{"compound": "a-Al2O3 with OH coverage of 7.2 nm⁻²", "system": "surface Al atom (bonded to 5 O, and to N of the adsorbate; 1.9 Å below the adsorbate-free surface's top heavy atom) beside intact adsorbed MeNH2, 0.90 nm⁻² coverage", "method": "r2SCAN+rVV10", "remark": "one small patch, and a learned potential made the glass; the surface is metastable, as it has a lower form", "smallest bond length d(Al–O) [Å]": 1.83, "largest bonded Al–O distance [Å]": 2.11, "Al–N bond length to the adsorbate [Å]": 2.03}
{"compound": "pristine Cu(111)", "system": "surface Cu atom (bonded to 9 Cu, and to S of the adsorbate; 0.1 Å above the adsorbate-free surface's top heavy atom) beside intact adsorbed BuSH, 1.14 nm⁻² coverage", "method": "r2SCAN on r2SCAN+rVV10 geometries", "ground-state QTAIM charge of Cu [e]": 0.09, "Bader charge of Cu with the core hole (hole charge included) [e]": 0.59}
{"compound": "non-crystalline In–Ga–Zn oxide with [In]:[Ga]:[Zn] = 2:1:3", "system": "H atom (neighbours Zn at 1.58 Å (which has 3 O), Zn at 1.86 Å (4 O); nearest O at 2.38 and 2.58 Å) at interstitial H (charge -1; as H on metal; nearest metals Zn at 1.6 Å, Zn at 1.9 Å, Zn at 2.8 Å, Zn at 3.0 Å and In at 3.1 Å)", "method": "LAK on r2SCAN geometries", "remark": "such values missed their lab check, which had only other elements; a learned potential made the glass; the structure isn't a minimum in HSE06; usually not the lowest form at this charge", "²H C_Q [MHz]": 0.086, "electric field gradient asymmetry parameter": 0.09}
{"compound": "Ge", "system": "substitutional In (In_Ge), charge state -1", "method": "GGA-PBEsol", "remark": "the host's gap nearly or wholly closes in this functional", "In–Ge bond-stretching force constant (4 nearest Ge neighbours) [eV/Å²]": 7.2}
{"compound": "interstitial C near the SiO2/4H-SiC interfaces on both polar faces", "system": "0.7 Å into the 4H-SiC from interface 2, the C face, (000-1), of 4H-SiC against SiO2, bonded to 1 C + 3 Si at charge +2, bonded to 1 C + 1 H + 2 Si at charge -2", "method": "HSE", "remark": "one site in one model; the defect moves or rebonds away from this site; its depth differs with its charge", "total spin moment in charge state -2 [Bohr magnetons]": 0.00, "length of the shortest bond formed by the C atom, with H, charge state -2 [Å]": 1.079, "IAO partial charge on C (charge state -2) [e]": -0.81}
{"compound": "non-crystalline In–Ga–Zn oxide with [In]:[Ga]:[Zn] = 5:1:6", "system": "In atom (bonded to 5 O; 3.95 Å from the defect) at interstitial H (charge +1; as a hydroxyl; nearest metals Zn at 2.4 Å, Zn at 2.4 Å, In at 2.5 Å, Zn at 2.8 Å and In at 2.9 Å)", "method": "r²SCAN", "remark": "not checked against measurements; a learned potential made the glass; without the cell's charged background, about 0.2 eV higher per unit of positive charge; with the core hole its sign may differ", "initial-state contribution to the In 1s binding energy shift from the average over In atoms in the defect-free film [eV]": 0.02, "In 1s BE shift (initial state only, same atom, defective minus pristine) [eV]": 0.07}
{"compound": "Σ13 (510)[001] symmetric tilt grain boundary in rock-salt TiN", "method": "LAK + Landauer transport", "remark": "the same calculation in r2SCAN missed its lab check on pure metals' clean boundaries", "area-specific resistance [fΩ m²]": 2.02, "mean electron reflectivity [%]": 70.0, "conductance per area from the Landauer formula [×10¹⁵ S/m²]": 0.3475}
{"compound": "ordered PtCd0.5Zn0.5", "space_group": "P4/mmm", "system": "(110) surface orientation, in-plane transport direction orthogonal to [1-10], no grain boundaries, purely diffuse surface scattering", "method": "r2SCAN + a Boltzmann size-effect model", "remark": "not checked against measurements; its bulk resistivity comes from a calculation that missed its lab check", "resistivity at 295 K for a film thickness of 5 nm [μΩ·cm]": 8.25, "resistivity at 295 K for a film thickness of 10 nm [μΩ·cm]": 5.99, "resistivity at 295 K for a film thickness of 20 nm [μΩ·cm]": 4.58}